Computed values

DD-r²SCANH run on LiHfIrGe (F-43m, #216) finished: calculated bandgap = 1.91 eV
AK13 run on Ca2MnSbO6 (C2/m, #12), +2.4% shear strain between [001] and [010] (remark: not the ground state) finished: calculated bandgap = 0.80 eV